Simulation summary

AlN (aluminum nitride) [P6_3mc, no. 186], magnesium on the aluminum site at the undissociated basal-plane screw dislocation, Burgers vector 1/3⟨11-20⟩, line along ⟨11-20⟩, core structure: shuffle set, in the middle of a six-membered ring, one defect per 12.4 Å of line by DFT-r2SCAN => dNN(Mg), bulk, q = -1 2.02 Å, Löwdin partial charge of Mg in the bulk for the -1 charge state 1.65 e